[r2SCAN+rVV10] triclinic C26H20N2S6 (P-1): shortest C–H bond length = 1.08 Å, closest C–C contact distance = 1.36 Å, shortest C–N bond length = 1.36 Å, shortest C–S bond length = 1.65 Å
[r²SCAN] tetragonal Mg3In2Bi (P4/mmm): shortest Mg–In bond length = 3.14 Å, shortest Mg–Bi bond length = 3.33 Å